DFT results

Nb2As [Pnma] was studied in r²SCAN, where its hyperbolic bandwidth equals 0.00 eV and its ⟨ε_2^inter⟩ (800–2500 nm) equals 52.

Zn2MnWN4 [I-42m] was studied in r²SCAN, where its Bader partial charge averaged over Zn sites equals 1.14 e, its Bader partial charge averaged over Mn sites equals 1.36 e, its Bader partial charge averaged over W sites equals 2.45 e and its Bader partial charge averaged over N sites equals -1.52 e.

Within r2SCAN+U, Ba2CoMnAl2F14 [C2/c] is found to have a formation enthalpy of -3.7 eV per atom.

Within r²SCAN, Pd6S [P-31c] is found to have a zz component of the S electric-field-gradient tensor in its principal axis system of -0.44 ×10²¹ V/m², an EFG asymmetry parameter η at the S site of 0.00, a modulus of the sulfur nuclear quadrupole coupling e²Qq/h of 0.740 MHz and a highest ν_NQR(S) of 0.370 MHz.

Within r²SCAN, Ta2Ru5P [Pbam] is found to have a Ta-5d N(E_F) per eV per Ta atom of 0.15, a Ru-4d N(E_F) per eV per Ru atom of 0.40 and a P-3p N(E_F) per eV per P atom of 0.059.

CaTi3(BO3)4 [C2] was studied in r2SCAN+U, where its electron effective mass in a direction tilted 16 degrees from the perpendicular to the ab plane equals 42 m_e and its effective electron mass in the b direction equals 44 m_e.

VPd2Pt6 [C2/m] was studied in r²SCAN, where its formation enthalpy equals -0.2 eV per atom.

RbLiUCl6 [P-31c] was studied in r2SCAN+U, where its zz component of the Rb electric-field-gradient tensor in its principal axis system equals -2.04 ×10²¹ V/m², its EFG asymmetry parameter η at the Rb site equals 0.00, its modulus of the rubidium nuclear quadrupole coupling e²Qq/h equals 6.59 MHz, its highest ν_NQR(Rb) equals 3.29 MHz, its zz component of the Li electric-field-gradient tensor in its principal axis system equals -0.014 ×10²¹ V/m² and its EFG asymmetry parameter η at the Li site equals 0.00.

AcS [Fm-3m] was studied in r2SCAN+rVV10, where its ε_2^inter(3 eV) equals 0.54 and its ε_2^inter(5 eV) equals 2.6.

Within r²SCAN, LiCrSnS4 [Imma] is found to have an average QTAIM atomic volume of Li of 3.6 Å3, an average QTAIM atomic volume of Cr of 9.8 Å3, an average QTAIM atomic volume of Sn of 14.6 Å3 and an average QTAIM atomic volume of S of 27.6 Å3.

MnPd8As2 [Cm] was studied in r²SCAN, where its shortest Pd–As bond length equals 2.47 angstrom and its shortest Mn–Pd bond length equals 2.63 angstrom.

MgNi4Si6 [I-42m] was studied in r²SCAN, where its perceptual lightness L* equals 72, its CIELAB a* equals 2, its CIELAB b* equals -6 and its chroma C* equals 6.